Simulation summary

- Cu7Te (Fm-3m): DFT-HSE06 calculated band gap 0.0 eV
- tetragonal barium calcium selenide Ba3CaSe4 (P4/mmm): DD-RSH-CAM calculated band gap 3.4 eV
- orthorhombic barium lead hafnium oxide BaPbHf2O6 (Imm2): DD-r²SCANH+SOC calculated band gap 5.2 eV
- rhombohedral strontium yttrium oxide Sr3Y4O9 (R3): DD-RSH-CAM calculated band gap 6.7 eV
- cubic NiSiP (F-43m), keeping the NiAlP lattice: DFT-PBEsol calculated band gap 0.0 eV
- trigonal Ti2CN4 (P-3m1): DFT-HSE06 calculated band gap 1.8 eV
- tetragonal yttrium ruthenium silicide YRuSi (P4/nmm): DFT-r2SCAN calculated band gap 0.0 eV
- tetragonal Ag2ZnSiTe4 (I-42m): DFT-HSE06 calculated band gap 1.0 eV
- monoclinic intermetallic Sr2AgIn3 (Cm): DFT-PBEsol calculated band gap 0.0 eV
- hexagonal Ti3C2V (P6_3/mmc): SCAN+rVV10 calculated band gap 0.0 eV
- orthorhombic K2Cu2SSe (Amm2): HISS+SOC calculated band gap 3.0 eV
- trigonal intermetallic Y2Zn6Ga (P-3m1): DFT-r2SCAN calculated band gap 0.0 eV